Within r2SCAN, for the best-conducting or the mean polarisation, MoO2F [P4/mmm, #123] is found to have a lowest plasmon energy ħω_p (highest-conductivity or averaged polarization) of 2.27 eV. Within r2SCAN+rVV10, Ta4SrLi3O12 [Im-3, #204] is found to have an a-axis plasma frequency of 2.74 eV, an unscreened plasma frequency along b of 2.74 eV, a plasma frequency along the c axis of 2.74 eV and a max. eigenvalue of the ωp tensor of 2.74 eV. SnMn2S4 [Cmmm, #65] was studied in r2SCAN, where its K0 equals 59 GPa. TaHfN2 [P63/mmc, #194] was studied in r2SCAN, where its net spin moment equals 0.00 μB/atom.